stannite Cu2HgGeS4 (I-42m), Bi substituting for S, 1 in 16
functional: r2SCAN
a-axis lattice constant: 5.543 angstrom
cell parameter along the c axis: 10.67 angstrom
mean dopant–neighbour distance over the 4 closest atoms: 2.666 angstrom
volume change per atom: 2.889 %

monoclinic La₃ScNi₈ (Cm), neutral La vacancy (VLa) (next to 1 La, 12 Ni and 3 Sc), 36 atoms per supercell
functional: HSE06
electronic density of states near the Fermi level (within about 0.4 eV): 0.423 states/eV per atom

Hf₃S₃Se₂Te, neutral S vacancy (VS) in a sheet, 36 atoms per supercell
functional: PBEsol
remark: doubtful
work function Φ: 4.66 eV

CsAuF6 (R-3m), (11-20) surface, 16.1 Å film
functional: PBEsol+D3
ionisation energy: 8.56 eV

Ta2NbWC4 (P4mm), (110) surface, 8.8 Å film
functional: PBEsol
electronic density of states near the Fermi level (within about 0.2 eV): 0.487 states/eV per atom

monoclinic ordered HfMo₀.₅W₀.₅S₂Te₂ (Cm)
functional: r2SCAN+D3(BJ)
computed energy band gap: 0.00 eV

tetragonal CmCdO₂ (P4/mmm)
functional: HSEsol
maximum site-projected spin moment: 6.506 μB

hexagonal BaPdIn (101̄0) (P6̄2m), slab thickness = 20.1 Å
functional: r2SCAN
average nearest-neighbor distance ⟨dNN⟩: 2.951 angstrom
film thickness measured between the outermost atomic centers: 19.79 angstrom
closest atom–atom distance: 2.759 angstrom